Computed values

We ran DFT-r2SCAN on Li on Ti's site in tetragonal PbTiO3 (P4mm) (remark: this charge state isn't settled) and found that its nearest-neighbour Li–O distance, charge state -2 is 2.00 Å and its off-center displacement of Li (charge state -2) is 0.10 Å.
When a lithium substitutional on zirconium (Li_{Zr}) in hafnium zirconium oxide HfZrO4 (P2_1, no. 4) (atomically ordered alloy) is calculated with DFT-r2SCAN, the nearest-neighbour Li–O distance, charge state +2 is 1.92 Å, the off-center displacement of Li (charge state +2) is 0.59 Å, the nearest-neighbour Li–O distance, charge state +1 is 1.95 Å, the off-center displacement of Li (charge state +1) is 0.47 Å, the nearest-neighbour Li–O distance, charge state -1 is 1.94 Å and the off-center displacement of Li (charge state -1) is 0.33 Å.